Calculated properties

Crystal; Symmetry; Case; Method; Remark; Result
CuO; P4₂/mmc, No. 131; fixed PdO cell; TASK; -; computed energy gap 0.0 eV
NbMoSi4; C2/m; at 4.5 GPa; HSE06; -; cell volume per atom 14 Å³ per atom
Pt₄Mo; I4/m, No. 87; (001) plane strained biaxially by -1%; r2SCAN; without LO-TO splitting; highest Γ-point phonon frequency 175 cm-1
Al4NP2As; P-4m2; -; PET-MAD-S 1.6 (machine-learned potential); -; incompressibility 94 GPa
Hg2Cd2Se3Te; Pm; -0.75% biaxial strain in the (100) plane; r2SCAN; -; "lattice parameter a 7.280 Å; b-axis length 4.394 Å; c 7.625 Å; calculated density 6.744 g cm⁻³; average nearest-neighbour interatomic distance 2.676 Å; shortest Se–neighbor distance in the first coordination shell 2.632 Å"
AgPt₄; R-3m, No. 166; -; PET-OMat-S (machine-learned potential); -; cell volume per atom 16 Å³ per atom
Fe3GaZn2; P6/mmm; -; LDA; not the ground state; "N(E) within ~0.4 eV of E_F 1.130 states/eV per atom; maximum atom-resolved spin moment 1.981 μB"
CrP₄; Immm, No. 71; -; HSE06; doubtful: it relaxed to a cell whose proportions differ from the given one's by over 8%; "N(E) within ~0.4 eV of E_F 0.193 states/eV per atom; spin polarization near the Fermi level 1.97 %; largest normal-mode wavenumber at the simulation cell's Brillouin-zone center 484.7 cm-1; maximum atom-resolved spin moment 2.885 μB"
Ni₂Ti; Fd-3m, No. 227; +0.8% uniaxial deformation along [001]; PET-OMAD-S (machine-learned potential); -; lowest optical-branch frequency at the BZ center (negative for an imaginary mode) 30.18 cm-1
Pb3S2Se; Immm; -; WC; doubtful: the gap is so narrow that the bands may be crossed or inverted; computed energy gap 0.1 eV
HgCd₅S₄Te₂; P3m1, No. 156; -; PBEsol; -; heat of formation -0.4 eV per atom
In2AlGaSe4; I-42m; on the lattice of In2AlGaTe4; HSE06; -; computed direct band gap 0.874 eV
In3Al4As7; R3m; -; HSE06; -; cell volume per atom 25 Å³ per atom
Hf₃S₂SeTe₃; R3, No. 146; (0001) plane strained biaxially by -2%; mBEEF; -; N(E) within ~0.2 eV of E_F 0.185 states/eV per atom
Ca₂NaPO; P4/mmm, No. 123; -; r2SCAN; -; electron effective mass m* 0.28 m_0
MgInZr₂; P4/mmm, No. 123; -; WC; -; "N(E) within ~0.2 eV of E_F 0.923 states/eV per atom; Fermi-surface average of v_F 3.119 10⁵ m/s"